Compound & Space group & System & Method & Electron mobility at 600 K (AMSET) [cm² V⁻¹ s⁻¹] & AMSET electron mobility along the second-best axis at 600 K [cm² V⁻¹ s⁻¹] & Fröhlich scattering fraction for electrons in the impurity-free crystal at 600 K [%] & Polar optical phonon scattering rate of electrons in the pure crystal at 600 K [per ps] & AMSET carrier mobility at an n-type doping level of 10¹⁹ cm⁻³ and T = 600 K [cm² V⁻¹ s⁻¹] & Electron conductivity σ$_n$ at 600 K (10¹⁹ electrons/cm³, AMSET) [S/cm] \\
\hline
Cd4Sb3As & P21 & temperature: 600, bands: hse06, carriers: electrons, doping: 19 & AMSET without the carriers' screening of phonons (r²SCAN's bands fitted to HSE06's, with spin-orbit coupling) & 217 & 230 & 94 & 37.8 & 187 & 301 \\